DFT results

Formula	Symmetry	System	Functional	Calculated energy band gap [eV]
CdSnSeTe	R3m	sheet, 1 layer	vdW-DF-C09	0.30
Hf$_2$Rh$_2$Au(1 0 0) surface	P4/mbm, tetragonal	11.0 Å thick film	HSE12	0.00
Nb$_2$WTiO$_8$(0 1 0) surface	Cmmm, orthorhombic	10.3 Å thick film	PBEsol+DMFT	0.00
Ag$_2$AlTe$_3$	Cc, monoclinic	-	HSE06	0.00